Computed values

At the hybrid DFT (HSE06) level, Ce on Mg's site in MgZnO2 in Pmc21 (an ordered alloy) (remark: not checked against measurements) shows a luminescence band width at 300 K for capture of an electron by the defect with charge +2 of 0.73 eV.